Computed values

When the reaction GeH2(g) + Cl* → GeH2Cl* (insertion in a surface bond) at a surface Ge atom next to Si on chlorine-terminated Si(001)-2×1 surface (surface supercell of 2.36 nm²) is calculated with transition-state theory on rev-vdW-DF2//r²SCAN+rVV10 (remark: not checked against measurements; a barrierless path may exist), the log10 of the rate of crossing the barrier in s⁻¹ (from the gas at 1 Torr, per free site, 400 °C) is 4.2, the log10 of the rate of crossing the barrier in s⁻¹ (from the gas at 1 Torr, per free site, 600 °C) is 3.6, the log10 of the rate of crossing the barrier in s⁻¹ (from the gas at 1 Torr, per free site, 800 °C) is 3.3, the log10 of the rate of crossing the barrier in s⁻¹ (from the gas at 1 Torr, per free site, 1000 °C) is 3.2, the log10 of the rate constant of crossing the barrier in s⁻¹ (from the adsorbed state, 400 °C) is 11.9 and the log10 of the rate constant of crossing the barrier in s⁻¹ (from the adsorbed state, 600 °C) is 12.0.

When the etch step (*O)SiF3 + HCl(g) → *OH + SiClF3(g) (HCl breaking the last Si-O back bond; once the site has reacted with 2 HF) on amorphous SiO2 with 4.1 OH per nm² (at a site where one Si atom starts bonded to F at 1.57, F at 1.57, F at 1.57, O at 1.59 Å, 1.45 nm² cell) is calculated with transition-state theory on rev-vdW-DF2//r²SCAN+rVV10 (remark: r2SCAN+rVV10 missed its lab check on barriers; one patch of a glass that a learned potential made; one site of one small amorphous model; the surface is metastable, as it has a lower form), the log10 of the rate of crossing the barrier in s⁻¹ (from the gas at 1 Torr, per free site, 25 °C) is -14.5, the log10 of the rate of crossing the barrier in s⁻¹ (from the gas at 1 Torr, per free site, 250 °C) is -7.5, the log10 of the rate of crossing the barrier in s⁻¹ (from the gas at 1 Torr, per free site, 600 °C) is -3.6, the log10 of the rate constant of crossing the barrier in s⁻¹ (from the adsorbed state, 25 °C) is -13.4, the log10 of the rate constant of crossing the barrier in s⁻¹ (from the adsorbed state, 250 °C) is -2.4 and the log10 of the rate constant of crossing the barrier in s⁻¹ (from the adsorbed state, 600 °C) is 3.4.

When the etch step (*N)2(*NH)Si(OH) + H2O(g) → (*N)2Si(OH)2···*NH2 (H2O adding across the Si-N back bond (to *NH)) on β-Si3N4(0001) with 6.0 OH and 6.0 NH per nm² (1.50 nm² cell) is calculated with transition-state theory on rev-vdW-DF2//r²SCAN+rVV10 (remark: r2SCAN+rVV10 missed its lab check on barriers; the surface is metastable, as it has a lower form), the log10 of the rate of crossing the barrier in s⁻¹ (from the gas at 1 Torr, per free site, 25 °C) is -21.6, the log10 of the rate of crossing the barrier in s⁻¹ (from the gas at 1 Torr, per free site, 250 °C) is -11.5, the log10 of the rate of crossing the barrier in s⁻¹ (from the gas at 1 Torr, per free site, 600 °C) is -6.0, the log10 of the rate constant of crossing the barrier in s⁻¹ (from the adsorbed state, 25 °C) is -19.7, the log10 of the rate constant of crossing the barrier in s⁻¹ (from the adsorbed state, 250 °C) is -5.9 and the log10 of the rate constant of crossing the barrier in s⁻¹ (from the adsorbed state, 600 °C) is 1.4.

When the etch step (*Si)3SiCl + HCl(g) → (*Si)2SiCl2 + *SiH (HCl breaking the Si-Si back bond) on Si(111):H with one H per top Si (cell area 1.15 nm²) is calculated with transition-state theory on HSE06-D3(BJ)//r²SCAN+rVV10 (remark: r2SCAN+rVV10 missed its lab check on barriers; a higher saddle may lie on the way; a lower path may exist; other bonds change too), the log10 of the rate of crossing the barrier in s⁻¹ (from the gas at 1 Torr, per free site, 25 °C) is -29.2, the log10 of the rate of crossing the barrier in s⁻¹ (from the gas at 1 Torr, per free site, 250 °C) is -15.4, the log10 of the rate of crossing the barrier in s⁻¹ (from the gas at 1 Torr, per free site, 600 °C) is -7.9, the log10 of the rate constant of crossing the barrier in s⁻¹ (from the adsorbed state, 25 °C) is -23.3 and the log10 of the rate constant of crossing the barrier in s⁻¹ (from the adsorbed state, 250 °C) is -8.3.

We ran transition-state theory on rev-vdW-DF2//r²SCAN+rVV10 on the reaction PH3(g) → PH2* + H* (dissociative adsorption; PH2 goes to the Ge rest atom and H to the Ge adatom) at an adatom and the nearest rest atom (bare Ge and bare Ge) on clean Ge(111)-2x2, adatom model (surface supercell of 1.66 nm²) (remark: r2SCAN+rVV10 missed its lab check on barriers) and found that its log10 of the rate of crossing the barrier in s⁻¹ (from the gas at 1 Torr, per free site, 300 °C) is 0.2, its log10 of the rate of crossing the barrier in s⁻¹ (from the gas at 1 Torr, per free site, 400 °C) is 0.5 and its log10 of the rate of crossing the barrier in s⁻¹ (from the gas at 1 Torr, per free site, 500 °C) is 0.8.